1. ScCoFeGe2 (I-4m2), (100) surface, 7.7 Å film: r2SCAN (remark: doubtful) work function Φ 4.43 eV
2. CaAu2GaGe (P4/nmm), (100) surface, 8.6 Å film: PBEsol work function Φ 3.94 eV
3. RhAu4, (101) film, about 10 Å thick ({531} on the underlying cubic axes), with Pt for the outermost Au: BEEF-vdW work function Φ 5.67 eV
4. hexagonal Sc₃FeGa₃Sn₂ (P-62m), (10-10) surface plane, thickness t = 6.0 Å: r2SCAN+rVV10 work function Φ 4.13 eV